formula	system	functional	remark	C 1s core-level binding energy relative to E_F (calibrated against one experimental peak) [eV]
pristine CoSi2(111) terminated by a complete Si–Co–Si triple layer	C atom (bonded to 2 O, and to Co of the surface) of intact adsorbed CO2, coverage 0.91 × 10¹⁴ cm⁻²	RPBE ΔSCF on r²SCAN+rVV10 geometries	its lab check passed, but had no case like this	286.49